## orthorhombic F₅KTe [Pbcm, no. 57]
r²SCAN results
magnetic moment per atom: 0.0 μB per atom